DFT results

With HSE12s+SOC, we obtain for a (100) film of SrPdZnSn2 (about 9 Å thick (on the ordered crystal's own axes)) an E_vac − EF of 4.02 eV.

With DFT-PBEsol, we obtain for a film with its surfaces parallel to the (0001) planes of Ti2VMo2 (roughly 14 angstroms thick, using the ordered phase's crystallographic axes, outermost titanium atoms replaced by hafnium) an E_vac − EF of 3.17 eV.

Calculations on Ni7GaAs2 (100) [I4/mmm] (slab thickness = 7.2 Å) with r2SCAN+rVV10 (remark: doubtful: the cells may differ in a second way, such as a distortion that only some of them made, so their differences needn't come from the stated change) yield an E_vac − EF of 4.74 eV.

Calculations on Sc2Pd2Ag (100) [P4/mbm] (slab thickness = 14.7 Å) with DFT-PBEsol yield an E_vac − EF of 3.51 eV.

Calculations on CaWF6 (110) [Fm-3m] (slab thickness = 8.9 Å) with TM yield an E_vac − EF of 3.15 eV.

With WC, we obtain for BaNi3P2 (100) [C2/m] (slab thickness = 6.6 Å) an E_vac − EF of 1.92 eV.

With DFT-HSE06, we obtain for Nb2CN (11-20) [P63/mmc] (slab thickness = 7.8 Å) an E_vac − EF of 3.55 eV.

With DFT-PBEsol, we obtain for the (010) surface of Zr3Ir2NiZnAl2 [Amm2] (6.1 Å film) an E_vac − EF of 3.83 eV.